formula	symmetry	theory	MLIP-predicted c-axis CTE at 300 K [10⁻⁶/K]
Zr5Sn3	P6_3/mcm	a learned potential, quasi-harmonic to first order, on a structure that the potential relaxed and DFT didn't	11.7